{"formula": "gas-phase reaction BMe2(NEt2) → BMe(NEt2) + Me", "xc": "PBE0-D3(BJ)", "B-C distance to the leaving ligand in the reactant [Å]": 1.583, "total Wiberg-Mayer bond order to the leaving ligand": 1.00, "relaxed force constant of the bond that breaks [N/m]": 347, "Bader charge on the leaving ligand in the reactant [e]": -0.67, "electronic dissociation energy to unrelaxed fragments [kJ/mol]": 481}
{"formula": "gas-phase reaction BMe2Et → BMeEt + Me", "xc": "PBE0-D3(BJ)", "B-C distance to the leaving ligand in the reactant [Å]": 1.568, "total Wiberg-Mayer bond order to the leaving ligand": 1.03, "relaxed force constant of the bond that breaks [N/m]": 366, "Bader charge on the leaving ligand in the reactant [e]": -0.67, "electronic dissociation energy to unrelaxed fragments [kJ/mol]": 487}